Within r2SCAN meta-GGA, tetragonal SrMg2Ga2 [I4/mmm] is found to have a number of 4s electrons per gallium atom in filled states of 1.5, an occupied Ga 4s band center relative to the Fermi level of -6.14 eV, a number of 4p electrons per gallium atom in filled states of 3.3 and an occupied Ga 4p band center relative to the Fermi level of -1.68 eV.
monoclinic GaSbO3 [Cc] was studied in r2SCAN meta-GGA, where its number of 5p electrons per antimony atom in filled states equals 1.5, its centroid of the occupied Sb 5p PDOS (E_VBM = 0) equals -3.82 eV, its number of 2p electrons per oxygen atom in filled states equals 5.0 and its centroid of the occupied O 2p PDOS (E_VBM = 0) equals -3.50 eV.
Within r2SCAN+rVV10, orthorhombic TlAc2AgS4 [Cmcm] is found to have a number of 6s electrons per thallium atom in filled states of 1.9, a centroid of the occupied Tl 6s PDOS (E_VBM = 0) of -4.19 eV, a number of 6p electrons per thallium atom in filled states of 0.8, a number of 4d electrons per silver atom in filled states of 9.8, a centroid of the occupied Ag 4d PDOS (E_VBM = 0) of -3.48 eV and a number of 6d electrons per actinium atom in filled states of 1.8.
Within r2SCAN meta-GGA, monoclinic RhBiSb [P2_1/c] is found to have a number of 5s electrons per antimony atom in filled states of 1.7, an occupied Sb 5s band center relative to the Fermi level of -9.55 eV, a number of 5p electrons per antimony atom in filled states of 3.2 and an occupied Sb 5p band center relative to the Fermi level of -3.31 eV.
Within r2SCAN+U, rhombohedral Ba2Co2PaO6 [R-3m] is found to have a number of 5f electrons per protactinium atom in filled states of 1.6, a centroid of the occupied Pa 5f PDOS (E_VBM = 0) of -3.01 eV, a number of 2p electrons per oxygen atom in filled states of 5.0 and a centroid of the occupied O 2p PDOS (E_VBM = 0) of -3.50 eV.
hexagonal Na6MnO4 [P6_3mc] was studied in r2SCAN+U, where its number of 3d electrons per manganese atom in filled states equals 5.3, its centroid of the occupied Mn 3d PDOS (E_VBM = 0) equals -2.34 eV, its number of 2p electrons per oxygen atom in filled states equals 5.4 and its centroid of the occupied O 2p PDOS (E_VBM = 0) equals -2.34 eV.
Within r2SCAN meta-GGA, tetragonal YAuIn3 [I4mm] is found to have a number of 5p electrons per indium atom in filled states of 2.3 and an occupied In 5p band center relative to the Fermi level of -3.60 eV.
Within r2SCAN+U+rVV10, Cr2MoO8 [Cm] is found to have a number of 3d electrons per chromium atom in filled states of 3.9, a centroid of the occupied Cr 3d PDOS (E_VBM = 0) of -4.25 eV, a number of 4d electrons per molybdenum atom in filled states of 3.3, a centroid of the occupied Mo 4d PDOS (E_VBM = 0) of -4.79 eV, a number of 2p electrons per oxygen atom in filled states of 4.7 and a centroid of the occupied O 2p PDOS (E_VBM = 0) of -3.42 eV.
hexagonal Ca3CuAl3Sn2 [P-62m] was studied in r2SCAN meta-GGA, where its number of 3d electrons per copper atom in filled states equals 9.7, its occupied Cu 3d band center relative to the Fermi level equals -3.31 eV, its number of 3p electrons per aluminum atom in filled states equals 2.5, its occupied Al 3p band center relative to the Fermi level equals -2.94 eV, its number of 5s electrons per tin atom in filled states equals 1.5 and its occupied Sn 5s band center relative to the Fermi level equals -7.46 eV.
Within r2SCAN meta-GGA, rhombohedral La2Rh5Zn12 [R-3m] is found to have a number of 3d electrons per zinc atom in filled states of 10 and an occupied Zn 3d band center relative to the Fermi level of -7.42 eV.
C20H26CuN4O8 [P-1] was studied in r2SCAN+rVV10, where its number of 2p electrons per carbon atom in filled states equals 2.7, its centroid of the occupied C 2p PDOS (E_VBM = 0) equals -5.90 eV, its number of 2p electrons per oxygen atom in filled states equals 4.7 and its centroid of the occupied O 2p PDOS (E_VBM = 0) equals -4.86 eV.
tetragonal RuPt2Al3 [P4/mmm] was studied in r2SCAN meta-GGA, where its number of 4d electrons per ruthenium atom in filled states equals 7.7, its occupied Ru 4d band center relative to the Fermi level equals -2.69 eV, its number of 5d electrons per platinum atom in filled states equals 9.1, its occupied Pt 5d band center relative to the Fermi level equals -4.52 eV, its number of 3p electrons per aluminum atom in filled states equals 2.1 and its occupied Al 3p band center relative to the Fermi level equals -5.01 eV.
pyrochlore La2Ce2O7 was studied in r2SCAN meta-GGA, where its number of 5d electrons per lanthanum atom in filled states equals 1.1, its centroid of the occupied La 5d PDOS (E_VBM = 0) equals -1.87 eV, its number of 4f electrons per lanthanum atom in filled states equals 0.2, its centroid of the occupied La 4f PDOS (E_VBM = 0) equals -0.88 eV, its number of 5d electrons per cerium atom in filled states equals 1.4 and its centroid of the occupied Ce 5d PDOS (E_VBM = 0) equals -2.30 eV.
Within r2SCAN meta-GGA, monoclinic Na3RhTi2S6 [C2/m] is found to have a number of 4d electrons per rhodium atom in filled states of 7.8, a centroid of the occupied Rh 4d PDOS (E_VBM = 0) of -3.58 eV, a number of 3d electrons per titanium atom in filled states of 2.7, a centroid of the occupied Ti 3d PDOS (E_VBM = 0) of -3.06 eV, a number of 3p electrons per sulfur atom in filled states of 4.8 and a centroid of the occupied S 3p PDOS (E_VBM = 0) of -4.15 eV.
Within r2SCAN+rVV10, trigonal EuZn2Sb2 [P-3m1] is found to have a number of 5d electrons per europium atom in filled states of 1.7, a number of 4f electrons per europium atom in filled states of 6.9, an occupied Eu 4f band center relative to the Fermi level of -0.38 eV, a number of 3d electrons per zinc atom in filled states of 10, an occupied Zn 3d band center relative to the Fermi level of -7.99 eV and a number of 5s electrons per antimony atom in filled states of 1.6.
Co2IrSi [F-43m] was studied in r2SCAN meta-GGA, where its number of 3d electrons per cobalt atom in filled states equals 7.8, its occupied Co 3d band center relative to the Fermi level equals -2.44 eV, its number of 5d electrons per iridium atom in filled states equals 8.1, its occupied Ir 5d band center relative to the Fermi level equals -4.00 eV, its number of 3p electrons per silicon atom in filled states equals 3.0 and its occupied Si 3p band center relative to the Fermi level equals -5.35 eV.